Calculated properties

Q: What does rev-vdW-DF2 give for an adlayer of MoO3 on Mo(321) (1.11 nm² cell) (remark: at best metastable in rev-vdW-DF2; lies above a mixture of thinner and denser layers in rev-vdW-DF2)?
A: The Φ(θ = 1.8 nm⁻²) is 4.73 eV, the mean Bader charge per adsorbate at 1.8 per nm² is -2.20 e, the Φ(θ = 2.7 nm⁻²) is 4.89 eV and the mean Bader charge per adsorbate at 2.7 per nm² is -1.90 e.

Q: What does r²SCAN give for a free-standing 1.19 nm thick (110) film of ZrSi2 (Cmcm) (20 atomic layers, both faces Si-terminated and cut 0.37 Å above the next Si layer) (remark: this method missed its lab check on elements' work functions)?
A: The WF is 5.01 eV.

Q: What does rev-vdW-DF2//r2SCAN+rVV10 give for the Nb(110) surface carrying 4.3 adsorbed fluorine atoms per nm², with no termination before adsorption (surface unit cell of 0.92 nm²) (remark: r2SCAN+rVV10 missed its lab check on level shifts)?
A: The φ is 4.60 eV and the modification-induced work function change, ΔΦ is -0.12 eV.

Q: What does r2SCAN+rVV10 give for initially bare Si-Co-Si-trilayer-terminated CoSi2(111) after adsorption of 16.4 N per nm² (surface unit cell of 1.10 nm²) (remark: a rebuilt layer, which a real surface needn't reach; r2SCAN+rVV10's magnetism here may be an artefact)?
A: The φ is 4.64 eV and the modification-induced work function change, ΔΦ is -0.69 eV.

Q: What does r²SCAN give for a free-standing 0.76 nm diameter [001] nanowire of Ni2Si (Pnma) (30 atoms per repeat, as Ni20Si10) (remark: this method missed its lab check on elements' work functions; magnetic here, unlike the bulk, perhaps spuriously)?
A: The WF is 4.70 eV.

Q: What does rev-vdW-DF2//r2SCAN+rVV10 give for F-adsorbed HfN(100) (θ = 7.4 F/nm², initially adsorbate-free surface) (surface unit cell of 0.81 nm²) (remark: r2SCAN+rVV10's magnetism here may be an artefact)?
A: The φ is 6.23 eV and the modification-induced work function change, ΔΦ is 3.39 eV.

Q: What does RPBE on rescaled r2SCAN geometries give for a free-standing 2.06 nm thick (0001) film of Pd2Al3 (P-3m1) (20 atomic layers, both faces Al-terminated and cut 1.02 Å above the next Pd layer) (remark: this method missed its lab check on elements' work functions)?
A: The WF is 4.21 eV.

Q: What does r2SCAN+rVV10 give for the Rh(100) surface carrying 10.5 adsorbed sulfur atoms per nm², with no termination before adsorption (surface unit cell of 1.15 nm²) (remark: a rebuilt layer, which a real surface needn't reach; its electronic state is in doubt; r2SCAN+rVV10's magnetism here may be an artefact; this method missed its lab check on level shifts)?
A: The φ is 5.42 eV and the modification-induced work function change, ΔΦ is 0.22 eV.

Task: estimate the RPBE on rescaled r2SCAN geometries result for a free-standing 1.12 nm thick (110) film of W (Im-3m) (5 atomic layers, with 7 O atoms/nm² adsorbed in an ordered layer on the top face) (remark: this method missed its lab check on elements' work functions).
Answer: WF (avg. of top and bottom faces) 4.80 eV

Task: estimate the rev-vdW-DF2 result for an adlayer of atomic B on Ir(100) (1.19 nm² cell).
Answer: Φ(θ = 0.8 nm⁻²) 5.84 eV, mean Bader charge per adsorbate at 0.8 per nm² 0.20 e, Φ(θ = 2.5 nm⁻²) 5.90 eV, mean Bader charge per adsorbate at 2.5 per nm² 0.20 e, Φ(θ = 5.0 nm⁻²) 5.85 eV and mean Bader charge per adsorbate at 5.0 per nm² 0.20 e

Task: estimate the rev-vdW-DF2 result for an adlayer of dmap on Al/Cu-terminated θ-CuAl2(101) (1.88 nm² cell, dmap: 1-dimethylamino-2-propoxide).
Answer: Φ(θ = 2.1 nm⁻²) 2.10 eV, mean Bader charge per adsorbate at 2.1 per nm² -1.07 e, Φ(θ = 2.7 nm⁻²) 2.48 eV, mean Bader charge per adsorbate at 2.7 per nm² -0.98 e, Φ(θ = 4.3 nm⁻²) 3.33 eV and mean Bader charge per adsorbate at 4.3 per nm² -0.86 e

Task: estimate the RPBE on rescaled PBEsol geometries result for a freestanding (0001) thin film (t = 0.79 nm) of hexagonal Co (P6_3/mmc, #194) (4 layers of atoms, upper face decorated with ordered hydrogen adatoms at an areal density of 9.6 nm⁻²) (remark: this method missed its lab check on elements' work functions).
Answer: WF (avg. of top and bottom faces) 4.75 eV

Task: estimate the r²SCAN result for a freestanding nanowire (growth direction [100], diameter 1.03 nm) of cubic ZrN (Fm-3m, #225) (wire stoichiometry Zr16N16, 32 atoms in the 1D unit cell) (remark: this method missed its lab check on elements' work functions).
Answer: WF 2.17 eV

Q: What does RPBE on rescaled r2SCAN geometries give for a free-standing 1.14 nm thick (110) film of Cu (Fm-3m) (9 atomic layers, with 5.5 F atoms/nm² adsorbed in an ordered layer on the top face) (remark: this method missed its lab check on elements' work functions)?
A: The WF (avg. of top and bottom faces) is 5.22 eV.

Task: estimate the RPBE on rescaled r2SCAN geometries result for a free-standing 0.96 nm diameter [111] nanowire of OsAl (Pm-3m) (28 atoms per repeat, as Al14Os14) (remark: this method missed its lab check on elements' work functions).
Answer: WF 4.72 eV

Q: What does r²SCAN give for a freestanding (110) thin film (t = 0.36 nm) of cubic ScAl2 (Fd-3m, #227) (atomic layers: 3, termination: Al on both faces) (remark: this method missed its lab check on elements' work functions; magnetic here, unlike the bulk, perhaps spuriously)?
A: The WF is 4.43 eV.

Task: estimate the PBEsol on rescaled r2SCAN geometries result for a freestanding (100) thin film (t = 1.03 nm) of cubic OsSi (Pm-3m, #221) (atomic layers: 7, termination: Si on both faces) (remark: this method missed its lab check on elements' work functions).
Answer: WF 5.17 eV

Task: estimate the PBEsol on rescaled r2SCAN geometries result for a freestanding nanowire (growth direction [001], diameter 0.75 nm) of tetragonal TiAl3 (I4/mmm, #139) (D0₂₂ structure, 24 atoms per repeat, Al18Ti6) (remark: this method missed its lab check on elements' work functions; partly reconstructed from the ideal cut).
Answer: WF 3.86 eV

Task: estimate the r²SCAN result for a freestanding (001) thin film (t = 0.4 nm) of tetragonal Pt2Si (I4/mmm, #139) (atomic layers: 3, termination: Si on both faces) (remark: this method missed its lab check on elements' work functions).
Answer: WF 5.21 eV

Task: estimate the rev-vdW-DF2 result for Al-terminated NiAl(100) with an adlayer of NO (1.0 nm² surface supercell) (remark: at best metastable in rev-vdW-DF2).
Answer: Φ(θ = 4.0 nm⁻²) 4.67 eV, mean Bader charge per adsorbate at 4.0 per nm² -2.39 e, Φ(θ = 8.0 nm⁻²) 5.13 eV and mean Bader charge per adsorbate at 8.0 per nm² -2.44 e

Task: estimate the RPBE on rescaled r2SCAN geometries result for a freestanding (11-20) thin film (t = 0.68 nm) of hexagonal Ru (P6_3/mmc, #194) (5 layers of atoms, upper face decorated with ordered oxygen adatoms at an areal density of 5 nm⁻²) (remark: this method missed its lab check on elements' work functions).
Answer: WF (avg. of top and bottom faces) 4.43 eV

Task: estimate the PBEsol on rescaled r2SCAN geometries result for a freestanding (110) thin film (t = 0.62 nm) of cubic CoSi (P2_13, #198) (12-layer slab, both surfaces Si-terminated, cut 0.58 Å above the underlying Co/Si layer, ordered N overlayer at 3.7 atoms/nm² on the upper surface only) (remark: this method missed its lab check on elements' work functions).
Answer: WF (avg. of top and bottom faces) 4.97 eV

Task: estimate the RPBE on rescaled r2SCAN geometries result for a free-standing 0.22 nm thick (100) film of TaN (Fm-3m) (1 atomic layer) (remark: this method missed its lab check on elements' work functions).
Answer: WF 4.04 eV

Q: What does RPBE//r2SCAN+rVV10 give for the Au(100) surface carrying 5.9 adsorbed chlorine atoms per nm², with no termination before adsorption (surface unit cell of 1.34 nm²) (remark: r2SCAN+rVV10 missed its lab check on level shifts)?
A: The φ is 6.02 eV and the modification-induced work function change, ΔΦ is 1.17 eV.